Simulation summary

Q: What does PBE0-D3(BJ)//ωB97X-D3(BJ) give for the reactant complex of the gas-phase abstraction Hf(N(CH3)2)4 + OH → Hf(CH3NCH2)(N(CH3)2)3 + H2O (doublet) (remark: not checked against measurements)?
A: The enthalpy change from the free reactants at 298 K is -238.7 kJ mol⁻¹.

Q: What does r²SCAN give for chromium impurity at the (11-23)[1-100] symmetric tilt boundary in hexagonal close-packed ruthenium (solute on the Ru site 3.1 Å away from the interface plane, boundary area of 0.83 nm² per solute atom) (remark: this method missed its lab check)?
A: The segregation energy ΔE_seg from a bulk Ru substitutional site (negative if bound) is -0.10 eV.

Task: estimate the PBEsol on HSE06 geometries result for a Si vacancy (charge -2; 7.7 Å into the Si from the interface; nearest its centre are Si at 1.1 Å, Si at 2.1 Å and Si at 2.1 Å) in a stack of SiO2-on-Si(001) system compressed by 1.5% along both in-plane axes (remark: atoms' shifts narrowly missed their lab check; one small model of the interface).
Answer: defect-induced Si 2p core-level binding energy shift (initial-state approximation, single atom at 3.5 Å from the defect centre, lower-valued of 2 groups there) -0.73 eV, defect-induced ΔE_B(Si 2p) (initial state, one atom 3.5 Å from the defect center, higher of 2 distinct values there) -0.32 eV, mean defect-induced chemical shift of the silicon 2p binding energy (initial state, 2 atoms at 3.6 Å from the defect centre) -0.39 eV, mean defect-induced chemical shift of the silicon 2p binding energy (initial state, 5 atoms at 3.8 Å from the defect centre) -0.62 eV, defect-induced Si 2p BE shift in the initial-state approximation (one atom, 3.9 Å from the defect center) -0.68 eV and defect-induced Si 2p BE shift in the initial-state approximation (one atom, 4.3 Å from the defect center) -0.48 eV

Q: What does GGA-PBEsol give for cadmium-doped wurtzite ZnO (8.33% of cation sites) (film orientation (0001), -2% biaxial strain, single quasi-random Zn44Cd4O48 supercell, mono-domain) (remark: not checked against measurements; the gap is narrow, which makes responses unsure)?
A: The e33 piezoelectric coefficient is 1.06 C/m², the e31 piezoelectric coefficient is -0.81 C/m², the e15 piezoelectric coefficient is -0.59 C/m² and the e31,f is -1.32 C/m².

Q: What does r2SCAN+rVV10 give for an F atom (in F3S, which has no bond to the surface; bonded to S; F-S 1.58 Å; one of 2 alike) of reacted SF6 (split into F3S (with no bond to the surface), 2 × F (on In) and F (on P)) on clean InP(110) slab (at a coverage of 0.68/nm²) (remark: other products may be lower)?
A: The z coordinate relative to the highest non-hydrogen atom of the slab without adsorbate is 3.6 Å.

Q: What does B3LYP-D4/C-PCM with no outer waters give for aqueous-phase [Ru(HO2)3(H2O)3]+ (distorted octahedral, singlet, ligand bound by 3 O, protonated at O ×3; ligand, in any protonation state: peroxide) (remark: a structure keeps a stray imaginary mode)?
A: The highest harmonic frequency is 3807 cm-1.

Task: estimate the optB88-vdW//rev-vdW-DF2 result for the reaction MoO2(acac)2* → MoO2(CH3C(O)CHC(CH2)O)(acac)* + H* on Mo(321) precovered with 5.4 CH3 per nm² (1.67 nm² cell, acac: acetylacetonate) (remark: the same calculation in rev-vdW-DF2 missed its lab check on clean surfaces' barriers; the layer rearranges into a higher form than its reference, and a lower one may exist; a stray imaginary mode, so a lower structure may lie near; the search may have missed a lower arrangement of the layer).
Answer: reaction barrier measured from the adsorbed reactant 0.70 eV

Q: What does r2SCAN molecular dynamics give for the recoil ejection of SiF2 from the surface of siloxane-bridged (0001) face of α-quartz SiO2, starting bare, with an added HF loading of 4.9 per nm² (T = 0 K, supercell area 1.44 nm², outward normal recoil of the whole SiF2 species, with its Si atom 1.34 Å deeper than the topmost atom and 2 Si–O bonds to the surface) (remark: not checked against measurements; may be off, as the trajectory didn't conserve energy well)?
A: The estimated kinetic energy of outward center-of-mass motion of escaped SiF2O for a recoil of 17.77 eV is 0.22 eV.

Q: What does r2SCAN+rVV10//rev-vdW-DF2 give for the elementary step Pt(CH3)(cod)(ads) → Pt(CH3)(ads) + cod(ads) on Pt(111) (cod: 1,5-cyclooctadiene) (remark: the same calculation in rev-vdW-DF2 missed its lab check)?
A: The reaction barrier measured from the adsorbed reactant is 0.58 eV.

Q: What does HISS give for the F-decorated V_O near the interface between the (100) face of orthorhombic HfO2 and amorphous SiO2 (depth into orthorhombic HfO2 from interface 1: 0.7 Å) (remark: one site in one model; the same calculation in HSE06 missed its lab check)?
A: The trap level E_t(+1/-1) referenced to E_V of orthorhombic HfO2 is 6.54 eV.

Task: estimate the RPBE result for Ge segregant at the Al-terminated Rh(111)/α-Al2O3(0001) coincidence interface (0.75 nm² of interface per solute atom, surface cell ratio 3:1, relative rotation 30°, residual Al2O3 strain -2.2% / -2.2%) (remark: not checked against measurements; an idealized interface, with no sites tried inside the Al2O3; the cell's two interfaces act on each other across the thin layer).
Answer: E_seg at the most favorable segregation site, relative to a substitutional site in bulk Rh (negative if bound) -0.30 eV

Task: estimate the DD-r2SCAN result for a S(Zn) center in sphalerite (ZnS) (total magnetic moment 0 μB for q = 0 and 1 μB for q = -1) (remark: a lower electronic state was found; such values missed their lab check).
Answer: ΔE_rel at q = 0, initial geometry q = -1 0.95 eV and ΔE_rel at q = -1, initial geometry q = 0 1.30 eV

Task: estimate the HSE06+D3(BJ) result for an O dangling bond with a single Al back neighbor near the interface of an amorphous Al2O3 film on monolayer MoS2 (0.9 Å into the amorphous Al2O3 from interface 2, total charge 0, reaction: O-H + H′2 → O-H′ + HH′) (remark: one path at one site in one model; not checked against measurements).
Answer: activation energy of the forward reaction 1.72 eV, reverse barrier 1.72 eV and energy difference between final and initial states, E_f − E_i 0.00 eV

Q: What does LAK on r2SCAN geometries give for a Ga atom (neighbours O at 1.85, 1.87, 1.88 and 1.88 Å; nearest metal Ga at 2.81 Å; 3.2 Å from the defect) at an O vacancy holding one H (charge 0; as H on metal; the missing O was bonded to 3 Ga; nearest metals Ga at 1.9 Å, Ga at 2.2 Å, Ga at 2.3 Å, Ga at 3.0 Å and Ga at 3.5 Å) in amorphous-phase Ga2O3 (remark: a learned potential made the glass; this form is never the stable one in HSE06)?
A: The N_s↑ − N_s↓ in the atom's PAW sphere is 0.001 electrons, the atomic p spin population (PAW sphere) is 0.004 electrons and the net spin of d character in the atom's projector augmented-wave sphere is 0.001 electrons.

Q: What does PBE0-D3(BJ)//ωB97X-D3(BJ) give for the gas-phase ligand exchange Pt(CH3)2(cod) + BCl3 → Pt(CH3)(cod)Cl + BCl2CH3 (cod: 1,5-cyclooctadiene) (remark: not checked against measurements)?
A: The ΔH_rxn at 298 K is -63.3 kJ mol⁻¹.

Q: What does HSE give for N on Si's site next to interstitial O in diamond cubic Si [Fd-3m] (net spin 0 μB at charge +1 and 1 μB at charge 0)?
A: The configuration coordinate displacement ΔQ for the +1/0 transition is 4.94 amu^½ Å and the largest atomic displacement between the +1 and 0 charge states is 0.61 Å.

Task: estimate the ωB97X-D3(BJ) result for the TS of the protolysis Ti(CH3)Cl3(g) + CH3OH(g) → Ti(CH3O)(CH3)Cl2(g) + HCl(g) (singlet PES).
Answer: absolute value of the imaginary frequency 644 cm-1 and Hirshfeld fragment charge (first reactant) -0.07 e

Task: estimate the r2SCAN ΔSCF on r2SCAN+rVV10 geometries result for a C atom (in C10H24N3W; bonded to N and 3 C; one of 2 alike) of the adsorbed product of the step W(NtBu)2(NMe2)2 → W(NtBu)2(NMe2)* + NMe2* on bare TiN(100) (coverage 0.86 per nm²) (remark: its lab check passed, but had no case like this; the product may have lower forms; the hole is probably overscreened in this small cell; a charge-transfer final state, so the main line may lie higher).
Answer: C 1s core-level binding energy relative to E_F (calibrated against one experimental peak) 286.78 eV

Q: What does LAK on r2SCAN geometries give for a Ga atom (with a share of the trapped electrons; neighbours O at 1.86, 1.87 and 1.92 Å; nearest metal Ga at 2.43 Å; 1.75 Å from the defect) at an O vacancy (charge 0; the missing O was bonded to 2 Ga and 1 Zn; nearest metals Ga at 1.4 Å, Ga at 1.7 Å, Zn at 2.3 Å, Ga at 3.1 Å and Ga at 3.1 Å) in a-GaZnO (Ga:Zn = 2:1) (remark: such values missed their lab check; a learned potential made the glass)?
A: The ⁷¹Ga quadrupole coupling C_Q (eQV_zz/h) is 12.2 MHz and the quadrupolar asymmetry is 0.80.

Task: estimate the r²SCAN result for cleavage along the (011) plane of TiSi [Pnma] (FeB prototype, lattice setting b < c < a, cleavage between planes spaced 0.62 Å, both surfaces ending in Si) (remark: r2SCAN probably overstates the clean faces' magnetism).
Answer: normal traction T_n at rigid opening δ = 1.05 Å 26.8 GPa, normal traction T_n at rigid opening δ = 1.4 Å 17.1 GPa, normal traction T_n at rigid opening δ = 1.9 Å 6.11 GPa, normal traction T_n at rigid opening δ = 2.6 Å 2.05 GPa and normal traction T_n at rigid opening δ = 3.6 Å 0.71 GPa

Q: What does r2SCAN molecular dynamics give for the recoil ejection of HfCl3 from the surface of amorphous HfO2 with 6.7 OH per nm², then modified (added HCl: 5.0 per nm²) (whole-group outward normal kick of HfCl3 (shared ligands counted), surface bonds 4 Hf-O + 1 Cl-Hf, Hf depth 1.85 Å below the highest atom, 1.19 nm² cell at 0 K) (remark: not checked against measurements; may be off, as the trajectory didn't conserve energy well; a learned potential made the glass; the threshold for a recoil of one of its atoms alone could be quite different)?
A: The threshold kick energy for the Hf to escape as HfCl3(OH) is 7.93 eV.

Task: estimate the RPBE on r2SCAN+rVV10 geometries result for a shorted capacitor of polar (Pca21) Hf0.5Zr0.5O2 (001) between Ni(001) electrodes (8 cation planes thick, ordered alloy, fcc Ni strained to fit the film, abrupt single-domain model, polarization counted from cubic fluorite) (remark: not checked against measurements).
Answer: out-of-plane electric field E_z inside the film (negative if antiparallel to P) 2.6 MV/cm

Task: estimate the transition-state theory on r2SCAN+rVV10 result for the etch step F2(g) → F (on a further Si and a further Ge) + F (on a further Si), with the surface's Si-Ge parted (the first reaction of F2 near the Si-Ge dimer bond of (*GeF)(*Si)2SiF) on Si0.5Ge0.5(100)(2×1) with two F per dimer (one on each atom) (near the site: one Ge that starts bonded to F at 1.75, Si at 2.40, Si at 2.47 and Ge at 2.44 Å, 1.22 nm² cell) (remark: this method missed its lab check on barriers; another bond may react more easily; one random arrangement of the alloy).
Answer: log10(r/s⁻¹) for barrier crossing per vacant site from the gas at 1 Torr and 250 °C 4.2 and log10(r/s⁻¹) for barrier crossing per vacant site from the gas at 1 Torr and 600 °C 3.7

Q: What does DFT-LDA give for Pca2₁ ZrO2 with 3.12% V on cation sites and 1.56% N on anion sites (σ = 0, Zr31VO63N SQS (one configuration), monodomain, direction 1 = longest axis, direction 3 = +P defined from the fluorite structure) (remark: not checked against measurements)?
A: The piezo coefficient d31 is -6.3 pm/V, the piezo coefficient d32 is -4.6 pm/V, the piezo coefficient d15 is -8.6 pm/V and the piezo coefficient d24 is 6.4 pm/V.

Q: What does r²SCAN give for ML ZrOI2 (structure type: NbOI2) (high-symmetry nonpolar form, at the FE lattice parameters) (remark: not checked against measurements; it has no polar well)?
A: The energy relative to the polar phase is 0.0 meV per 8-atom cell.

Task: estimate the HISS result for the H interstitial near the amorphous HfO2/monolayer WS2 interface (distance to interface 1 = 4.3 Å, in a-HfO2, local coordination 1 Hf + 1 O at q = +1, 2 Hf at q = -1) (remark: one site in one model; its depth differs with its charge; the same calculation in HSE06 missed its lab check).
Answer: effective electron correlation energy, U_eff, of the defect in charge state 0 -4.24 eV

Task: estimate the HSE result for a substitutional chlorine impurity (Cl_O) in amorphous In-Ga-Zn-O of composition In:Ga:Zn = 1:1:2 (O site whose first coordination shell was Zn, Zn, In and Ga at 1.94, 2.00, 2.12 and 2.14 Å, respectively) (remark: a learned potential made the glass; not checked against measurements; one site in one model; one of its charges may have a lower form; includes a lasting rearrangement of the glass).
Answer: transition level (+/-) below E_c -0.91 eV

Task: estimate the rev-vdW-DF2 result for a single Ni-for-Si substitution 4.5 Å deep in the Mo/Si-terminated (110) slab of tetragonal MoSi2 (remark: this method missed its lab check on pure metals).
Answer: Ni-for-Si replacement energy (reference states: ferromagnetic solid for Ni, elemental solid for Si) 1.73 eV

Q: What does PBE0-D3(BJ) on r2SCAN+rVV10 geometries give for the reaction Al-O + H2 → Al-H + H-O of one molecule with one Al-O bond in vitreous LaAlO3 (for cleavage of one typical Al–O bond of length 1.81 Å, Al center bound to 5 O, departing O bound to 2 Al and 1 La, angles at O of 114° and 125° to the bond) (remark: a learned potential made the glass; the attacked bond doesn't fully break)?
A: The calculated supercell bandgap at the Γ point in the transition state is 5.59 eV and the calculated Γ–Γ gap of the periodic cell in the product configuration is 5.63 eV.

Task: estimate the r2SCAN+rVV10 result for the etch step (*N)2TiF2 + HF(g) → (*N)TiF3 + *NH (HF breaking the Ti-N back bond; once the site has reacted with 1 HF; Ti in place of the reacting Si atom; the site also has a dative bond to *NH2) on (0001) face of beta-Si3N4 carrying 6.0 NH2 and 6.0 NH groups per square nanometer (periodic slab with a lateral area of 1.50 nm²).
Answer: ΔE_ZPE of adsorption into the pre-reaction state 0.05 eV

Task: estimate the r2SCAN-D4/SMD//B3LYP-D4 result for F⁻ attack on a GeH2(OH)-SnH3 cluster representing GeSn with Ge–Sn bond rupture in aqueous medium (1 M etchant, +3 explicit H2O, direct reaction, no adduct formed) (remark: this method missed its lab check).
Answer: G(reactant complex) − G(separated reactants) at 25 °C 23.7 kJ mol⁻¹, Gibbs energy of the first transition state relative to the separated reactants (Ge-F forms, Ge-O forms and Ge-Sn breaks, 25 °C) 100.4 kJ/mol and ΔG‡(TS2, H transfer) measured from the separated reactants at 25 °C 104.5 kJ mol⁻¹

Task: estimate the r²SCAN result for an O atom (bonded to 2 In and 1 Ga; 3.99 Å from the defect) (the lower in coupling of 2 such) at an O vacancy holding one H (charge -1; as H on metal; the missing O was bonded to 4 In; nearest metals In at 2.0 Å, In at 2.2 Å, In at 2.4 Å, In at 2.6 Å and Ga at 3.4 Å) in amorphous In-Ga oxide (In:Ga = 2:1) (remark: such values missed their lab check; a learned potential made the glass; it may ionize in a larger cell; metals trap two of the electrons, and in HSE06 such forms are almost never as stable as charge +1; includes a lasting rearrangement of the glass).
Answer: nuclear quadrupole coupling constant C_Q of ¹⁷O 5.33 MHz and quadrupolar asymmetry 0.63